r2SCAN+rVV10 predicts that Pd5Bi2Te2 in P-6m2 has a density of 10.57 g/cm³, an energy above competing phases of 76 meV/atom, a cohesive energy of 3.84 eV/atom and a states at Fermi level of 0.47 per eV per atom.

r2SCAN+rVV10 gives trigonal Zr2Ta2SnC3Sb in P3m1, no. 156 a density of 9.40 g/cm³, an energy above competing phases of 109 meV/atom, a cohesive energy of 7.08 eV/atom and a states at Fermi level of 0.34 per eV per atom.

r2SCAN+rVV10 predicts that orthorhombic NiGaF7 in Pmma, no. 51 has a density of 4.09 g/cm³ and a cohesive energy of 3.73 eV/atom.

r2SCAN gives GdScAl2O6 in Pmc21 a density of 5.92 g/cm³, an energy above competing phases of 45 meV/atom and a cohesive energy of 6.77 eV/atom.

r2SCAN gives triclinic AuSc23Se24S24 in P1, no. 1 a density of 4.14 g/cm³, an energy above competing phases of 90 meV/atom and a cohesive energy of 4.77 eV/atom.

r2SCAN predicts that cubic Ta3Co2Si in Fd-3m, no. 227 has a density of 13.38 g/cm³, an energy above competing phases of 71 meV/atom, a cohesive energy of 6.70 eV/atom and a states at Fermi level of 0.74 per eV per atom.

r2SCAN gives trigonal K2MgPd3S2 in P-3m1, no. 164 a density of 3.88 g/cm³, an energy above competing phases of 220 meV/atom and a cohesive energy of 3.43 eV/atom.

r2SCAN gives tetragonal Na2SiH6 in P4_2/mnm, no. 136 a density of 1.35 g/cm³, an energy above competing phases of 22 meV/atom and a cohesive energy of 2.43 eV/atom.

r2SCAN predicts that MnAl2GeN4 in Pmn21 has a density of 4.42 g/cm³, an energy above competing phases of 28 meV/atom and a cohesive energy of 5.17 eV/atom.

r2SCAN+rVV10 predicts that rhombohedral Ba3Ca5Te8 in R-3m, no. 166 has a density of 4.70 g/cm³, an energy above competing phases of 36 meV/atom and a cohesive energy of 4.32 eV/atom.

r2SCAN gives cubic ScHf3Ni12 in Im-3m, no. 229 a density of 10.66 g/cm³, an energy above competing phases of 11 meV/atom, a cohesive energy of 5.40 eV/atom and a states at Fermi level of 0.21 per eV per atom.

r2SCAN gives hexagonal Hf5Sn4 in P6_3/mcm, no. 193 a density of 11.69 g/cm³, an energy above competing phases of -31 meV/atom, a cohesive energy of 5.42 eV/atom and a states at Fermi level of 0.41 per eV per atom.